{"formula": "OsZrGe", "sg": "P-62m", "xc": "r2SCAN+SOC", "mean density of states in a window of roughly ±0.2 eV centred on EF [states/eV per atom]": 0.441}
{"formula": "Sn2Ir2Zn", "sg": "P-3m1", "case": "on the lattice of MgIr2Sn2", "xc": "HSE06", "mean density of states in a window of roughly ±0.2 eV centred on EF [states/eV per atom]": 0.326}